First-principles data

Ge7S2Se2Te3 (space group R-3m) by GGA-PBEsol => elastic constant C44 69.06 GPa, Poisson's ratio (Hill average) 0.201, longitudinal speed of sound in a polycrystal 4.618 km/s, transverse speed of sound in a polycrystal 2.825 km/s, elastic Debye temperature 329.0 K
MgZn5S4Te2 (space group P3m1) by PET-MAD-S 1.6 (machine-learned potential) => elastic constant C44 17.98 GPa, Poisson's ratio (Hill average) 0.313, longitudinal speed of sound in a polycrystal 4.600 km/s, transverse speed of sound in a polycrystal 2.400 km/s, elastic Debye temperature 281.1 K
ZnPbP2 (space group I-42d) by SevenNet-l3i5+D3(BJ) (machine-learned potential) => elastic constant C44 30.97 GPa, highest zone-centre vibration of the computed cell 305.0 cm⁻¹, Poisson's ratio (Hill average) 0.323, longitudinal speed of sound in a polycrystal 3.832 km/s, transverse speed of sound in a polycrystal 1.958 km/s, elastic Debye temperature 226.5 K
V2PdN (space group R3m) by PET-OMAD-S (machine-learned potential) => elastic constant C44 67.48 GPa, Poisson's ratio (Hill average) 0.337, longitudinal speed of sound in a polycrystal 6.271 km/s, transverse speed of sound in a polycrystal 3.111 km/s, elastic Debye temperature 463.6 K
Nb2AuC (space group P63/mmc) by PET-OMAD-S (machine-learned potential) => elastic constant C44 72.39 GPa, Poisson's ratio (Hill average) 0.328, longitudinal speed of sound in a polycrystal 5.054 km/s, transverse speed of sound in a polycrystal 2.558 km/s, elastic Debye temperature 349.4 K
Pd2Ag2Al (space group I4/mmm) by EAM (force field) (remark: doubtful: it relaxed to a cell whose proportions differ from the given one's by over 8%) => elastic constant C44 52.93 GPa, Poisson's ratio (Hill average) 0.358, longitudinal speed of sound in a polycrystal 4.334 km/s, transverse speed of sound in a polycrystal 2.040 km/s, elastic Debye temperature 271.7 K
Cd3Mg5S6Se2 (space group P3m1) by MACE-MPA-0 (machine-learned potential) => elastic constant C44 13.76 GPa, Poisson's ratio (Hill average) 0.359, longitudinal speed of sound in a polycrystal 4.644 km/s, transverse speed of sound in a polycrystal 2.179 km/s, elastic Debye temperature 248.8 K
Zr3Nb3N4 (space group R32) by PET-OMAD-S (machine-learned potential) => elastic constant C44 117.8 GPa, Poisson's ratio (Hill average) 0.269, longitudinal speed of sound in a polycrystal 6.905 km/s, transverse speed of sound in a polycrystal 3.881 km/s, elastic Debye temperature 545.8 K
BaRuGa3 (space group I4mm) by MACE-MPA-0 (machine-learned potential) => elastic constant C44 9.52 GPa, Poisson's ratio (Hill average) 0.350, longitudinal speed of sound in a polycrystal 3.589 km/s, transverse speed of sound in a polycrystal 1.724 km/s, elastic Debye temperature 200.6 K
Cd5SSe3Te (space group R3m) by PET-MAD-S 1.6 (machine-learned potential) => elastic constant C44 13.70 GPa, Poisson's ratio (Hill average) 0.351, longitudinal speed of sound in a polycrystal 3.530 km/s, transverse speed of sound in a polycrystal 1.693 km/s, elastic Debye temperature 183.8 K
MgCd3Pb2O8 (space group R-3m) by GGA-PBEsol => elastic constant C44 28.43 GPa, Poisson's ratio (Hill average) 0.384, longitudinal speed of sound in a polycrystal 4.697 km/s, transverse speed of sound in a polycrystal 2.042 km/s, elastic Debye temperature 285.5 K
FrScSe2 (space group P6_3/mmc) by PET-MAD-S 1.6 (machine-learned potential) => elastic constant C44 17.98 GPa, Poisson's ratio (Hill average) 0.260, longitudinal speed of sound in a polycrystal 3.461 km/s, transverse speed of sound in a polycrystal 1.970 km/s, elastic Debye temperature 208.9 K